DFT results

Formula, Space group, System, Method, Mean atomic volume [Å³ per atom]
In3GaAl2As6, Pmm2, -, PBEsol, 25.4
Ti2MoNbRu4, P4/mmm, -, rev-vdW-DF2, 14.9
ordered Ba0.8Sr0.2Te, R-3m, +2.4% uniaxial strain along [0001], HSE06, 42.8
Hf4InGaO2, P-6m2, -, HSE06, 16.0